DFT results

Formula, Symmetry, Functional, Remark, net spin moment [μ_B/atom], experiment
HgAg2SiO4, "Fmm2, #42", r²SCAN+rVV10, -, 0.0, -
wurtzite ZnO, -, HSEsol, -, 0.0, "ZnO (P63mc): saturation moment per atom = 0.0045 μB (298 K, defect-induced magnetism, 480 nm thick film, maximum versus thickness; bulk is diamagnetic, SQUID magnetometry)"
HgMg2S3, "Fdd2, #43", r²SCAN+rVV10, -, 0.0, -
Ga2SrO4, "P6_3, #173", r²SCANh, -, 0.0, -
BiPt2Ho5, "I4/mcm, #140", r²SCAN+rVV10, 4f moments left out, 0.0, -
BiBa4S2, "Cmcm, #63", r2SCAN meta-GGA, the magnetic order is undecided, 0.1, -
Sc7P3, P63mc, r2SCAN meta-GGA, the magnetic order is undecided, 0.1, -
ordered Hf0.75Ti0.25N, "Pm-3m, #221", r2SCAN meta-GGA, -, 0.0, -
half-Heusler ZnLiAs, "F-43m, #216", r²SCAN+rVV10, -, 0.0, -
BiTi2, "I4/mmm, #139", r2SCAN meta-GGA, -, 0.0, -
Ta2CN, P4/mmm, r2SCAN meta-GGA, -, 0.0, -
Ta2Cd4O9, "P-3c1, #165", HSE06 hybrid DFT, -, 0.0, -